MoSi2 (space group I4/mmm), titanium atom occupying a molybdenum lattice site; r2SCAN + defect scattering theory (remark: not checked against measurements; only the initial slope, as a whole at.% may add far less; may not be converged with the cell's size); direction-averaged residual resistivity per atomic percent in the dilute limit 85.9 μΩ cm per at.%; residual resistivity increase per at.% of defects along [100], dilute limit 109 μΩ cm per at.%; specific residual resistivity along the c axis (dilute limit) 39.3 μΩ cm per at.%
gas-phase dissociative electron attachment e⁻ + HfCl4(NHMe2) → HfCl4⁻ + HNMe2; B2GP-PLYP-D3(BJ)//ωB97X-D3(BJ) (remark: not checked against measurements); 0 K thermochemical threshold energy 0.14 eV
amorphous WO3 with 4.1 OH per nm² (a model of tungsten's native oxide), (benzene)(1,3-cyclohexadiene)ruthenium adsorbed, 1.46 nm² cell; transition-state theory on optB88-vdW//r2SCAN+rVV10 (remark: not checked against measurements; one patch of a glass that a learned potential made); Arrhenius desorption activation energy of the intact molecule at 250 °C 1.01 eV; log10 of the rate constant for non-dissociative desorption in s⁻¹ at 150 °C 6.0; log10 of the rate constant for non-dissociative desorption in s⁻¹ at 250 °C 8.3; log10 of the rate constant for non-dissociative desorption in s⁻¹ at 350 °C 9.8; log10 of the rate constant for non-dissociative desorption in s⁻¹ at 450 °C 10.9
Ru(0001)-(2×2) with 0.25 ML of O in hcp sites, Cl atom (bonded to Si, and to Ru of the surface) of intact adsorbed SiMe3Cl, adsorbate coverage of 0.99 per nm²; r2SCAN+rVV10 (remark: at best metastable, as a reacted form is lower); r(Cl-Si) 2.15 Å; length of the Cl-Ru bond to the substrate 2.54 Å; height relative to the topmost heavy atom of the surface before adsorption 1.3 Å
clean (100) surface of TiN, tricarbonyl(1,3-cyclohexadiene)ruthenium adsorbed on a full inhibitor layer of butanal (bound by butanal → C4H7O* + ½ H2; 5.6 per nm²), supercell area of 1.78 nm²; rev-vdW-DF2//r2SCAN+rVV10 (remark: not checked against measurements; its electronic state is in doubt); non-dissociative adsorption energy (negative if bound) -0.55 eV
gaseous VOCl2, name: dichlorooxovanadium; PBE0-D3(BJ)//ωB97X-D3(BJ) (remark: not checked against measurements); first vertical ionization energy 10.30 eV; IE_ad 9.94 eV; VEA 2.54 eV; electron affinity E(optimized neutral) − E(optimized anion) 2.87 eV; negative-ion vertical detachment energy 3.25 eV
isolated system of one neutral manganese atom and one neutral tantalum atom, state: lowest found, energy reference: free atoms; scalar-relativistic LDA (remark: not checked against measurements); interaction potential at an internuclear distance of 0.7 Å 655.0 eV; interaction potential at an internuclear distance of 0.8 Å 360.0 eV; interaction potential at an internuclear distance of 0.9 Å 201.7 eV
gas-phase DEA reaction SeHI + e⁻ → SeI + H⁻; r2SCAN-D4//ωB97X-D3(BJ) (remark: not checked against measurements); 0 K thermochemical threshold energy 2.17 eV
elementary step CH3CH(CH3)NC(CH3)NC(CH)CH3* → CH3CH(CH3)NCCH3* + CH3C(CH)N* on NiAl(110) with mixed Al/Ni termination; harmonic transition-state theory on rev-vdW-DF2 (remark: this method missed its lab check on barriers); base-10 logarithm of the forward reaction rate constant in s⁻¹ at 200 °C 2.6; base-10 logarithm of the forward reaction rate constant in s⁻¹ at 300 °C 4.4; base-10 logarithm of the forward reaction rate constant in s⁻¹ at 400 °C 5.7; log10 of the reverse reaction rate per site in s⁻¹ at unit coverages and 300 °C 5.1
(001)-oriented ferroelectric BaTiO3 film (P4mm) sandwiched between short-circuited rhodium-terminated RhAl(001) electrodes, 16 cation planes thick, ending in TiO2 below and BaO above, CsCl-type RhAl strained to fit the film, abrupt single-domain model, polarized toward the top interface; TASK on r2SCAN+rVV10 geometries (remark: the same calculation in HSE06 missed its lab check; the electrode is strained by up to 5.7%); conduction-band offset from the electrode Fermi level (P away from the interface) 0.44 eV; n-type Schottky barrier with polarisation pointing towards the interface 0.49 eV; hole injection barrier at the electrode from which the polarization points away 2.19 eV; hole Schottky barrier height with polarization pointing toward the interface 2.14 eV
m-HfO2 (-111) slab in vacuum (P21/c, 5 cation layers), 3 HCl adsorbed on each surface per 44 Å² cell; r2SCAN+rVV10 (remark: the same calculation in HSE06 missed its lab check; sensitive to the arrangement of H; the k-mesh can miss a band edge); average bulk-referenced IP of the two surfaces 8.71 eV
Σ5 (210)[001] symmetric tilt coincidence-site-lattice boundary in CsCl-type RuAl with P occupying the Ru site, solute coverage of one atom per 1.19 nm²; RPBE (remark: not checked against measurements); solute segregation energy to the energetically preferred site from a substitutional site in bulk RuAl (negative if bound) -2.53 eV